First-principles data

With optB88-vdW//rev-vdW-DF2, we obtain for the reaction AlH3(N(CH3)3)* → AlH2(N(CH3)3)* + H* on Al-terminated θ-CuAl2(001) precovered with 2.2 acac per nm² (1.83 nm² cell, acac: acetylacetonate) (remark: the same calculation in rev-vdW-DF2 missed its lab check on clean surfaces' barriers; the surface itself rearranges; the layer rearranges into a higher form than its reference, and a lower one may exist; the layer has a lower arrangement that the search missed; the barrier may be too high, as the path starts above the reactants' lowest state) an activation energy from the adsorbed reactant of 1.41 eV. With ωB97X-D3(BJ), we obtain for gaseous AlMe2(iBu)⁺ (doublet, cation of: isobutyldimethylaluminium) a minimum center–ligand bond length r(Al–C) of 1.921 Å, a largest Al–C separation between centre and ligand of 2.215 Å, a C-Al-C bond angle (min.) of 108 ° and a largest C–Al–C bond angle of 142 °. With LAK, we obtain for GeIn$_4$La$_3$ [I4/mcm, tetragonal] (r²SCAN geometry) a specific Sharvin conductance, (001) plane of 0.240 ×10¹⁵ S/m², a specific Sharvin conductance, (100) plane of 0.254 ×10¹⁵ S/m², a specific Sharvin conductance, (110) plane of 0.250 ×10¹⁵ S/m², a specific Sharvin conductance, (101) plane of 0.252 ×10¹⁵ S/m² and a specific Sharvin conductance, (111) plane of 0.247 ×10¹⁵ S/m². With r²SCAN+rVV10, we obtain for HBr adsorbed on the clean β-Si$_3$N$_4$(0001) surface (adsorbed without dissociation, 0.67/nm²) (remark: not checked against measurements; the surface is metastable, as it has a lower form; at best metastable, as a reacted form is lower in r2SCAN+rVV10) an adsorption energy E$_{ads}$ (negative = exothermic) of -0.87 eV. With HSE06-D3(BJ)//r²SCAN+rVV10, we obtain for the reaction Si-H* + MoOCl4 → Si-Cl* + MoHOCl3 on Si(100)-(2×1), with one H on each dimer atom (1.18 nm² cell) (remark: not checked against measurements) a reaction energy with the products still adsorbed, referenced to the separated reactants of -0.88 eV, a net reaction energy with reactants and products at infinite separation of -0.41 eV and a byproduct desorption energy, E$_{des}$ of 0.46 eV. Calculations on a (10$\bar{1}$0)-cut slab of B4 (wurtzite, P63mc) ZnO with 6 cationic layers and vacuum on both sides (2×1 supercell, 2 × (NH substituted for O) per 34 Å² cell on each surface) with PBEsol on r²SCAN+rVV10 geometries (remark: not checked against measurements; unsure, as the film's gap is nearly or fully closed in r2SCAN+rVV10) yield a surface energy per unit area (mean of both faces, relative to the crystal and free NH3 and H2O at 0 K) of 1.35 J m-2, an energy relative to the bulk wurtzite (P63mc) phase and free NH3 and H2O at 0 K of 235.5 meV per cation and a total-energy change per substitution of NH for O on the bare film, with uptake of NH$_3$ and release of H$_2$O (negative when energetically favoured) of 0.365 eV. Calculations on N-site O in wurtzite GaN [P6$_3$mc, hexagonal] (charge +1, C3v symmetry, local vibrational mode: the highest of 2, 2-fold degenerate, in a phonon gap) with DFT-r2SCAN (remark: its lab check passed, but had no case like this) yield a harmonic vibrational wavenumber of 434 1/cm and a ¹⁸O-labelled mode wavenumber in the harmonic approximation (label replacing the ¹⁶O of the defect) of 412 1/cm. Calculations on Ge-site Zr in zincblende Ge$_{0.5}$Si$_{0.5}$ [F$\bar{4}$3m, cubic] (modeled as ordered, uncharged defect, with off-centering of the zirconium atom) with DFT-PBEsol (remark: from a small supercell, whose images affect the defect strongly) yield an on-site spring constant k$_{min}$ of zirconium in the most compliant direction of 6.3 eV/Å², a middle eigenvalue of the on-site force-constant matrix of Zr of 14.6 eV/Å² and an on-site spring constant k$_{max}$ of zirconium in the direction of greatest stiffness of 14.6 eV/Å². With r²SCAN+rVV10, we obtain for one H2O molecule on free-standing monolayer h-BN with a triangular nine-atom hole (six B and three N) whose 9 rim atoms each carry one H (at the TS for diffusion through the layer) (remark: the top lies outside the opening, and another way may avoid it) a COM–sheet midplane separation of 2.11 Å, an in-plane c.m. offset from the middle of the defect of 0.55 Å, an angle between the line from the molecule's O to the mean of its H and the normal that points away from the sheet of 31 degrees, a q$_{Bader}$(molecule) of 0.01 e, a d$_{min}$(O_mol–H_sheet) of 2.10 Å and a longest O-H bond length in the molecule of 0.966 Å. Calculations on MoO$_2$Br(a) → MoOBr(a) + O(a) on the Mo(110) facet with optB88-vdW//rev-vdW-DF2 (remark: this method puts whole depositions too far uphill) yield a reaction energy for separately adsorbed reactants and products of -0.65 eV. Calculations on gaseous NiCl2(C2H4) (name: dichloro(ethylene)nickel) with ωB97M-V//ωB97X-D3(BJ) yield a weight of Cl-centered 3p orbitals in the vertical-ionization hole orbital of 52 %, a weight of Ni-centered 3d orbitals in the vertical-ionization hole orbital of 48 % and a r$_{rms}$ (ionized orbital, vertical ionization) of 1.8 Å. With transition-state theory on ωB97M-V//r²SCAN+rVV10, we obtain for the reaction HCOOH → O2CH* + H* (by O-H scission) on amorphous Al2O3 with 7.2 OH per nm² (1.11 nm² cell, gas at 10 Pa) (remark: r2SCAN+rVV10 missed its lab check on sticking probabilities; includes a surface proton's move; one patch of a glass that a learned potential made; the slab has a lower form; with estimated vibrations) a log10 of the surface reaction rate constant relative to the adsorbed state, k in s⁻¹, T = 250 °C of 10.3. Calculations on a free-standing 0.85 nm diameter [0001] nanowire of Co [P63/mmc] (22 atoms per repeat) with r²SCAN on rescaled PBEsol geometries (remark: not checked against measurements) yield an E − E$_{bulk}$ per atom at 0 K of 0.814 eV per atom and a (E − E$_{bulk}$)/A at 0 K (A the nominal surface area) of 2.65 J m-2. With r²SCAN-D4/SMD//B3LYP-D4, we obtain for acid hydrolysis of the Al–N bond in the AlN cluster model Al(OH)$_2$(H$_2$O)-NHAl(OH)$_2$(H$_2$O) by aqueous H$_3$O⁺ (microsolvated by 3 additional H2O, c(etchant) = 1 mol/L, bond hydrolysis) (remark: this method missed its lab check; the change with temperature is unreliable; the metal has fewer neighbors than in many solids, so may react far more easily than its film; the metal may hold too few waters; ωB97M-V's barriers on metals are below measured ones; forms with a further bridge, which can be much lower, were left out) a log10(k$_{Eyring}$/s⁻¹) per bond at 80 °C with 1 mol/L etchant of 4.2 and a log10(k$_{Eyring}$/s⁻¹) per bond at 160 °C with 1 mol/L etchant of 6.0. Calculations on the gas-phase ligand-exchange reaction MoCl$_5$ + AlH$_3$ → MoHCl$_4$ + AlH$_2$Cl with collision theory for hard spheres 5 Å across (remark: not checked against measurements; no saddle was found, and the real rate may be far lower; the pair may be trapped as a complex) yield a log10 k$_∞$ at 100 °C (upper limit, k$_∞$ in cm³ molecule⁻¹ s⁻¹) of -9.4, a log10 k$_∞$ at 200 °C (upper limit, k$_∞$ in cm³ molecule⁻¹ s⁻¹) of -9.3, a log10 k$_∞$ at 300 °C (upper limit, k$_∞$ in cm³ molecule⁻¹ s⁻¹) of -9.3 and a log10 k$_∞$ at 400 °C (upper limit, k$_∞$ in cm³ molecule⁻¹ s⁻¹) of -9.2. With rev-vdW-DF2, we obtain for decomposition of surface-bound Ru(CO)$_5$ to Ru(CO)$_4$* and CO* on Ru/Si-terminated CsCl-type RuSi (110) (remark: this method puts whole depositions too far uphill) a reaction energy for separately adsorbed reactants and products of -1.64 eV.